First-principles data

CrF6Na (No. 225), Ca dopant on a Na site, 1 in 4 / GGA-PBEsol (remark: doubtful: the average over energy may be far from the value at the Fermi level itself, and can even change the other way) / near-Fermi-level density of states (DOS, window half-width ≈ 0.4 eV): 0.495 states/eV per atom
Nb5Si4 (No. 193), neutral Nb vacancy (7-fold site), 36-atom cell / HISS / near-Fermi-level density of states (DOS, window half-width ≈ 0.4 eV): 0.363 states/eV per atom